First-principles data

At the r2SCAN+rVV10 level, the initially bare MgO(100) surface at HCl coverage of 11.4 nm⁻² (cell area 1.41 nm²) (remark: a rebuilt layer, which a real surface needn't reach; from a provisional projection) shows a ⟨ICOHP⟩ of Cl–Mg bonds for an added Cl atom bound to 2 Mg with at least one of them over 0.6 Å higher than itself of -1.30 eV and a mean ICOBI per Cl–Mg bond for added Cl coordinated to 2 Mg and lying more than 0.6 Å below at least one of them of 0.16.